[r2SCAN ΔSCF on r2SCAN+rVV10 geometries] clean (100) surface of TiN, surface Ti atom (bonded to 5 N and H; 0.1 Å below the adsorbate-free surface's top heavy atom; one of 2 alike) beside intact adsorbed SiH2, adsorbate coverage of 0.86 per nm² (remark: its lab check passed, but had no case like this): core-level Ti 2p3/2 binding-energy shift (relative to the substrate's own line) = 0.06 eV, initial-state part of the Ti 2p3/2 shift (relative to the substrate's own line) = 0.13 eV, final-state (screening) part of the Ti 2p3/2 shift (relative to the substrate's own line) = -0.07 eV
[rev-vdW-DF2 with HSE06 band edges] B-Nb2O5 (No. 15), Nb-site Er, Δμi = 0 for all elements, relative to the elemental phases (remark: the guest's 4f shell is frozen; not checked against measurements): formation energy with Fermi level in mid gap = 1.02 eV, most stable charge with Fermi level in mid gap = -2 e
[HSE06 on r2SCAN geometries] amorphous phase of In-Ga-Zn-O with 1:3:2 cation stoichiometry, O atom (bonded to 1 Ga and 3 Zn; 2.91 Å from the defect) at an O vacancy holding two H (charge 0; as two H on metals; the missing O was bonded to 1 Ga and 3 Zn; nearest metals Zn at 1.7 Å, Zn at 2.0 Å, Ga at 2.3 Å, Zn at 2.9 Å and Ga at 3.2 Å) (remark: such values missed their lab check; a learned potential made the glass; the sign means little, as η is near 1): quadrupole coupling C_Q of ¹⁷O = 2.90 MHz
[HSE06 on r2SCAN geometries] In2O3 in the amorphous state, In atom (bonded to 5 O; 3.74 Å from the defect) at interstitial H (charge -1; as a hydroxyl; nearest metals In at 2.5 Å, In at 2.6 Å, In at 2.8 Å, In at 2.9 Å and In at 3.0 Å) (remark: such values missed their lab check, which had only other elements; a learned potential made the glass; it may ionize in a larger cell; metals trap two of the electrons, and in HSE06 such forms are almost never as stable as charge +1; includes a lasting rearrangement of the glass): quadrupole coupling C_Q of ¹¹⁵In = 174 MHz
[HISS] vacant Ga site near the interface of pseudomorphic Al0.5Ga0.5N on GaN(0001), interface 2: N-polar GaN(000-1) against Al0.5Ga0.5N, site 1.6 Å into GaN with 4 N neighbours (remark: one site in one model; the defect moves or rebonds away from this site; a broken-symmetry spin state; the same calculation in HSE06 missed its lab check): effective correlation energy U (charge +1) = 0.76 eV
[r2SCAN+rVV10] hydroxylated anatase TiO2(001), with 4.7 terminal OH per nm², reaction O-Ti(C5Me5)(OMe)2* + H2O → O-Ti(C5Me5)(OH)(OMe)* + MeOH (co-reactant's ligand exchange; following O-H* + Ti(C5Me5)(OMe)3 → O-Ti(C5Me5)(OMe)2* + MeOH; the grafted Ti is bonded to one O of the surface), 1.28 nm² cell (remark: this method missed its lab check on barriers): activation barrier (from the adsorbed state) = 0.87 eV, transition-state energy (relative to the separated reactants) = -0.03 eV, reverse barrier (from the adsorbed products) = 0.25 eV, overall barrier (largest rise from any state to a later one, desorption included) = 0.91 eV
[PBEsol + Kubo-Greenwood] CoAl (No. 221), randomly distributed Al vacancies, defect concentration 11.8 per 100 sites overall, 24% on the Al sublattice, FM starting configuration, frozen lattice, orientationally averaged, 1/ρ = 1/ρ_↑ + 1/ρ_↓ (remark: spin mixing could raise it; not fully relaxed): residual resistivity = 87.8 μΩ cm, residual resistivity per defect concentration = 7.4 μΩ cm per % of sites
[r²SCAN] W on Ga's site near the interface of amorphous Al2O3 on amorphous InGa3Zn2O8, 6.4 Å into the amorphous InGa3Zn2O8 from interface 1 (remark: one site in one model; one charge is only metastable; the glass itself may hold the carrier; includes a wider rearrangement of the stack; an unsure charge correction): transition level above valence band of amorphous InGa3Zn2O8 (+3/+2) = 1.91 eV
[HSE06-D3(BJ)//r2SCAN+rVV10] hydroxylated monoclinic HfO2(-111), with 2.3 terminal OH and 2.3 bridging OH per nm², reaction W(CO)6 → W(CO)5* + CO (neutral ligand's displacement), 1.31 nm² cell (remark: not checked against measurements; the barrier may be largely the molecule's release from another site): transition-state energy (relative to the separated reactants) = 0.39 eV, reverse barrier (from the adsorbed products) = 0.87 eV
[r2SCAN-D4//ωB97X-D3(BJ)] gas-phase dissociation MnCp(CO)2(PH3) → MnCp(CO)(PH3) + CO (remark: not checked against measurements; the double hybrid and the other functionals disagree; a ground state's spin is unsure): bond dissociation energy at 0 K = 2.38 eV
[HSE] AlN, pair made of Al-site Si and Al-site Zn, charge +1, spin 1/2, about C1 symmetry, nucleus: N with 3 Al at 1.85 to 1.89 Å and 1 Zn at 1.95 Å, 3.28 Å from the atom with the most spin: principal ¹⁴N hyperfine value (smallest in size) = -0.78 MHz, principal ¹⁴N hyperfine value (middle in size) = -0.84 MHz, principal ¹⁴N hyperfine value (largest in size) = 10.5 MHz, core-polarization part of the isotropic ¹⁴N hyperfine coupling = -3.66 MHz
[LAK on r2SCAN geometries] amorphous In-Ga-Zn oxide (In:Ga:Zn = 2:1:1), O atom (bonded to 2 In, 1 Ga and 1 Zn; 2.74 Å from the defect) at interstitial H (charge -1; as a hydroxyl; nearest metals Ga at 2.2 Å, Zn at 2.3 Å, In at 2.4 Å, In at 3.0 Å and In at 3.0 Å) (remark: such values missed their lab check; a learned potential made the glass; it may ionize in a larger cell; metals trap two of the electrons, and in HSE06 such forms are almost never as stable as charge +1): quadrupole coupling C_Q of ¹⁷O = -3.15 MHz
[PBEsol ΔSCF on HSE06 geometries] HfO2 on InGa3Zn2O8 (both amorphous), O atom (bonded to 2 Ga at 1.84 to 1.93 Å and 1 Hf at 2.14 Å; 3.2 Å from the defect's centre; 0.6 Å into the amorphous InGa3Zn2O8 from the interface) at a Ga vacancy with added H (charge -2; 3.0 Å into the amorphous InGa3Zn2O8 from the interface) in a stack (remark: atoms' shifts narrowly missed their lab check; one small model of the interface; includes a wider rearrangement of the stack; an unsure alignment): core-level O 1s binding-energy shift (relative to the mean line inside the amorphous InGa3Zn2O8 without the defect) = -0.35 eV, initial-state part of the O 1s shift (relative to the mean line inside the amorphous InGa3Zn2O8 without the defect) = -0.49 eV, final-state (screening) part of the O 1s shift (relative to the mean line inside the amorphous InGa3Zn2O8 without the defect) = 0.14 eV
[ωB97M-V/SMD//B3LYP-D4] intermediate in the aqueous oxidation of the Si-Si bond of SiH(OSiH3)(SiH3)-SiH3 (a cluster model of silicon's native oxide) by H2O2 with HF, 3 further explicit waters, etchant at 1 mol/L, its parts already together, multistep oxidation; at this point: adduct: Si-Si Wiberg bond order (bond to the leaving group) = 0.95, intrinsic atomic orbital charge on the central Si = 0.66 e, intrinsic atomic orbital charge on the leaving Si = 0.33 e
[HSE06 on r2SCAN geometries] amorphous phase of In-Ga-Zn-O with 1:2:1 cation stoichiometry, metal atom (of those within 4 Å) whose 1s level changes most at interstitial H (charge +1) (remark: such values missed their lab check, which had only other elements; a learned potential made the glass; some sites include a lasting rearrangement of the glass): size of the quadrupole coupling C_Q of ¹¹⁵In (mean over 10 sites where that is In) = 253 MHz, size of the quadrupole coupling C_Q of ¹¹⁵In (lowest of 10 sites where that is In) = 154 MHz, size of the quadrupole coupling C_Q of ¹¹⁵In (highest of 10 sites where that is In) = 424 MHz, scatter (1σ) of the size of the quadrupole coupling C_Q of ¹¹⁵In (over 10 sites where that is In) = 79 MHz, size of the quadrupole coupling C_Q of ¹¹⁵In (mean over the 4 sites where it's bonded to 5 O) = 268 MHz, size of the quadrupole coupling C_Q of ¹¹⁵In (mean over the 5 sites where it's bonded to 6 O) = 252 MHz
[rev-vdW-DF2//r2SCAN+rVV10] Br/CoSi2(111) (Si-Co-Si trilayer termination) at 3.6 Br nm⁻², from the clean surface, reaction Br(g) → Br(surface), 1.10 nm² supercell (remark: not checked against measurements): mean reaction energy (from zero up to this coverage) = -2.87 eV
[r²SCAN] Ca at the Mo(001)/TiN(001) coincidence interface, 0.79 nm² of interface per solute atom, surface cell ratio 8:9, relative rotation 45°, residual TiN strain -0.7% / -0.7% (remark: not checked against measurements; an idealized interface, with no sites tried inside the TiN): free-surface segregation energy from a substitutional site in bulk Mo (negative if bound) (solute on the TiN fracture surface) = -2.02 eV
[rev-vdW-DF2] Cu(CH3N(CH2)CH2CH(CH3)O)(dmap) adsorbed on Al/Cu-terminated θ-CuAl2(101), dmap: 1-dimethylamino-2-propoxide (remark: the surface itself rearranges; some starts fell apart, so it may be short-lived): net Bader charge on the adsorbate = -2.11 e, work function change on adsorption (one adsorbate per 1.88 nm²) = -1.14 eV, highest harmonic wavenumber of the adsorbate = 3066 cm-1
[PBE0-D3(BJ)/SMD//B3LYP-D4] combined attack of HF and H3O⁺ on a GaCl2(H2O)-OGa(OH)2(H2O) cluster representing Ga2O3 with Ga–O bond rupture in aqueous medium, microsolvated by 3 additional H2O, c(preassociated etchant) = 1 mol/L, entering ligand first adds to the metal center (remark: this method missed its lab check; rough, as its top isn't a saddle; the metal has fewer neighbors than in many solids, so may react far more easily than its film; the metal may hold too few waters; ωB97M-V's barriers on metals are below measured ones; forms with a further bridge, which can be much lower, were left out): Gibbs energy barrier at 25 °C (largest rise from the reactants or any minimum reached first) = 27.3 kJ/mol, log10 of the Eyring rate per bond in s⁻¹ (25 °C, 1 mol/L of preassociated etchant) = 8.0
[r2SCAN+rVV10] Lu-substituted polar orthorhombic ZrO2 with Lu on 6.25% of cation sites and 1.56% of the O sites vacant to compensate it, in-plane lattice fixed to the polar phase's (111) plane at 0% biaxial strain, most stable orientation of this phase, one Zr30Lu2O63 special quasirandom structure: volume per cation site = 34.15 Å³, mean in-plane stress (positive if tensile) = 0.1 GPa
[r²SCAN] amorphous gallium-zinc oxide (5:1 Ga:Zn), O atom (bonded to 2 Ga and 1 Zn; 2.60 Å from the defect) at an O vacancy (charge +2; the missing O was bonded to 2 Ga and 1 Zn; nearest metals Zn at 2.1 Å, Ga at 2.4 Å, Ga at 2.6 Å, Ga at 2.9 Å and Ga at 3.2 Å) (remark: not checked against measurements; a learned potential made the glass; without the cell's charged background, about 0.2 eV higher per unit of positive charge; with the core hole its sign may differ): initial-state O 1s binding-energy shift (relative to its element's mean in the defect-free film) = 0.46 eV, initial-state O 1s binding-energy shift (relative to the same atom without the defect) = 0.52 eV
[rev-vdW-DF2] I atom adsorbed on Ir(111) at a F precoverage of 13.6 nm⁻², supercell area of 1.03 nm² (remark: this method missed its lab check on clean surfaces): adsorption energy (negative if bound) = -2.82 eV, change in adsorption energy from the clean surface (positive if weaker) = 0.31 eV
[r²SCAN] amorphous indium-zinc oxide (1:2 In:Zn), O atom (bonded to 1 In and 3 Zn; 2.64 Å from the defect) at an O vacancy holding one H (charge -1; as H on metal; the missing O was bonded to 4 Zn; nearest metals Zn at 1.7 Å, Zn at 1.8 Å, Zn at 2.3 Å, Zn at 3.2 Å and Zn at 3.4 Å) (remark: not checked against measurements; a learned potential made the glass; it may ionize in a larger cell; metals trap two of the electrons, and in HSE06 such forms are almost never as stable as charge +1; includes a lasting rearrangement of the glass; without the cell's charged background, about 0.2 eV higher per unit of positive charge; with the core hole its sign may differ): initial-state O 1s binding-energy shift (relative to its element's mean in the defect-free film) = 0.17 eV, initial-state O 1s binding-energy shift (relative to the same atom without the defect) = 0.14 eV
[r2SCAN on HSE06 geometries] MgO (Fm-3m), Li on Mg's site next to a vacancy of Mg, charge 0, spin 1/2, about C2v symmetry, nucleus: O with 1 O at 1.33 Å, 1 Li at 2.07 Å and 2 Mg at 2.32 Å, with the most spin, mean of 2 alike: net spin on the atom (in its Voronoi cell) = 0.446 electrons
[harmonic transition-state theory on RPBE//rev-vdW-DF2] bond cleavage in CCHCHCHCC* to yield CHCHCHC* and C2* on the Si-terminated TiSi(210) slab (bulk cell with b < c < a) (remark: a much lower path may exist): log10 of the forward rate constant in s⁻¹ (200 °C) = -4.5, log10 of the forward rate constant in s⁻¹ (300 °C) = -1.4, log10 of the forward rate constant in s⁻¹ (400 °C) = 0.7, log10 of the backward rate constant in s⁻¹ (300 °C, per site at unit coverages) = -0.2
[optB88-vdW on rev-vdW-DF2 geometries] bare tetragonal SrTiO3(001), SrO-ended, ordered monolayer of the phosphonic acid C10H6F17O3P (R-PO(OH)2 → RPO3H* + H*, R = 1H,1H,2H,2H-perfluorodecyl, H* on a surface anion), 1.65 × 10¹⁴ molecules/cm², 1 per cell (remark: not checked against measurements; protons moved, so the layer isn't quite the equation's product): reaction energy per molecule (from the uncoated surface and the gas, negative if favourable) = -4.68 eV
[transition-state theory on RPBE with PBEsol's prefactor] single Ag adatom at a square-microfacet (A-type) step on the Pt(111) surface (remark: the same calculation in r2SCAN+rVV10 missed its lab check on barriers): rate per path of hopping along the step's foot (25 °C) = 2.8e+07 s⁻¹, rate per path of hopping along the step's foot (100 °C) = 2.9e+08 s⁻¹, rate per path of hopping along the step's foot (250 °C) = 4.3e+09 s⁻¹, rate per path of hopping along the step's foot (400 °C) = 1.9e+10 s⁻¹
[r2SCAN+rVV10] hydroxylated (001) surface of monoclinic ZrO2 with 7.5 bridging OH groups per nm², gain peak (mostly the bend of OH bonded to two Zr) in the infrared difference spectrum (after less before, reacting groups only, field normal to the surface, 20 cm-1 line width) of the step O-H* + SiMe3(NMe2) → O-SiMe3* + HNMe2, 1.1 nm² surface cell (remark: not checked against measurements; the product may have lower forms): infrared intensity gained (per cell, as that of one line of the same height) = 3.3 km/mol
[DD-PBE0 on HSE06 geometries] hexagonal La2O3, La-site Cr, spin-5/2 center with charge -2 and roughly C1 symmetry (remark: this charge is never the stable one; the ground state is unsure): net spin on all the Cr atoms = 4.43 electrons, net spin on all the La atoms = 0.15 electrons, net spin on all the O atoms = 0.43 electrons
[DD-PBE0 on HSE06 geometries] c-BN, B-site Ti, charge 0, spin 1/2, about D2d symmetry, nucleus: Ti with 4 N at 1.85 Å, part of the defect and with the most spin (remark: not checked against measurements): quadrupole coupling eQVzz/h of ⁴⁷Ti = 41.5 MHz
[PBEsol ΔSCF on r2SCAN+rVV10 geometries] pristine Ti(0001), O atom (in OH; bonded to H, and to 3 Ti of the surface) of the adsorbed product of the step H2O → OH* + H* (H2O dissociates at a bond to H), adsorbate coverage of 0.84 per nm² (remark: its lab check passed, but had no case like this; the product may have lower forms): core-level O 1s binding energy (from the Fermi level, calibrated to one measured line) = 532.84 eV
[r2SCAN molecular dynamics] pristine Mo(100) after an uptake of 5.1 N atoms nm⁻², recoil ejection of Mo from the surface, θ = 0° kick along the outward normal to Mo, 7.589 eV, anchored by 9 Mo-Mo and 2 Mo-N bonds, 0.44 Å below the highest atom, 0.79 nm² cell, 0 K, single trajectory: rise of the Mo (at 188.15 fs) = 3.50 Å, rise of the Mo (at 261.13 fs) = 4.01 Å